compound & symmetry & functional & remark & energy relative to the composition-weighted average of Mn2IrCo2NiGa2 and Mn2IrCo2PdGa2 in their P-4m2 forms [meV atom⁻¹] \\
\hline
Mn4Ir2Co4NiPdGa4 & I-42m, No. 121 & MS1 & doubtful: it includes the strain energy of another functional's geometry & 0.036 \\